DFT results

With DFT (PBE), we obtain for AlGa2N3 in #164 (under 8 GPa) a volume of 9.0 Å³/atom.
Calculations on Ga2AlAs3 in P3m1 (on the lattice of In2AlAs3) with SevenNet-l3i5 (machine-learned potential) yield a lowest optical phonon at the zone centre (negative if imaginary) of 61.92 cm⁻¹.
With DFT-LDA, we obtain for a 2D form of TlBr (in-plane ε_xx = ε_yy = +0.8%) a calculated smallest direct gap of 2.812 eV.
With PET-MAD-S 1.6 (machine-learned potential), we obtain for Bi2S2Te in #109 a formation energy of -0.16 eV/atom.